Calculated properties

At the HSE06-D3(BJ) on r2SCAN+rVV10 geometries level, a bilayer of H-MoSTe (S-Mo-Te from the bottom) in AbA CbC stacking (stacking written from the bottom layer up, anion sites capitalized) (remark: not checked against measurements; rough, as the gap is nearly or fully closed; sensitive to the layer spacing, which this method didn't relax) shows an energy relative to AbA BaB stacking of 32.72 meV per unit cell.